Simulation summary

HISS predicts that tetragonal La4HfAs5 [I4, #79] has a theoretical band gap of 0.00 eV. DFT (r2SCAN) predicts that rhombohedral Li3CuCl4(11-20) [R3m, #160] (9.5 Å slab) has a theoretical min. direct gap of 2.849 eV. DFT (r2SCAN) predicts that a neutral P antisite on the Bi site in hexagonal Ti2PBi [P6_3/mmc, #194] (32-atom simulation cell, with respect to the elemental phases) has a formation energy of -1.10 eV. DFT-PBEsol predicts that orthorhombic Ca2Ti2SO5 [Fmm2, #42] has a volume per atom of 13.7 Å³ per atom. optB88-vdW gives orthorhombic AuSnBi2(100) [Pmmn, #59] (7.8 Å slab) (remark: doubtful) a mean density of states in a window of roughly ±0.2 eV centred on E_F of 0.588 states/eV per atom. DFT-PBEsol gives a neutral vacancy on the Rh sublattice (site 1 of 3) in triclinic Ir2Rh3 [P-1, #2] (30-atom supercell) (remark: doubtful: it relaxed to a cell whose proportions differ from the given one's by over 8%) a mean density of states in a window of roughly ±0.4 eV centred on E_F of 1.149 states/eV per atom. r2SCAN+D3(BJ)-ATM predicts that tetragonal Sc4Ga2O(100) [I4/mmm, #139] (6.3 Å slab) has a work function of 3.04 eV. DFT (r2SCAN) gives monoclinic BaCaZn(010) [C2/m, #12] (6.7 Å slab) a mean NN distance of 3.005 angstrom, a distance between the top and bottom atomic planes of the slab of 4.892 angstrom and a minimum atomic pair distance r_min of 2.483 angstrom.